crystal & symmetry & method & result \\
\hline
monoclinic Cu2AlO5B & P2_1/c, #14 & HSE06 & magnetization M 0.0 μB/atom \\
monoclinic Zr6Bi2O15 & P2_1, #4 & HSE06 & computed direct band gap 3.63 eV \\